Calculated properties

Within r2SCAN+rVV10, substitutional P on a Mo site at the tetragonal MoSi2(110)/bilayer-graphene coincidence interface (lowest-energy site, 1 solute per 0.71 nm² of interface area, 4:13 surface unit-cell matching, 13.9° relative rotation, graphene strains 2.1% and 1.8%) (remark: an idealized interface, with no sites tried inside the graphene) is found to have a shortest P-Si distance from the solute of 2.27 Å, a shortest P-Mo distance from the solute of 2.67 Å, a Bader charge of the P solute of -1.10 e and a Voronoi volume of the P solute of 17.3 Å³.
P substituting for Si at the coincidence interface of C54 TiSi2(001) with N-terminated TiN(111) (most stable site, one solute atom per 1.38 nm², matched at 7:19 surface cells, rotated by 4.2°, TiN strained by -3.1% and -3.6%, with a the shortest axis and c the longest) was studied in r2SCAN meta-GGA (remark: an idealized interface, with no sites tried inside the TiN), where its shortest P-Si distance from the solute equals 2.27 Å, its shortest P-Ti distance from the solute equals 2.50 Å, its Bader charge of the P solute equals -1.55 e and its Voronoi volume of the P solute equals 15.7 Å³.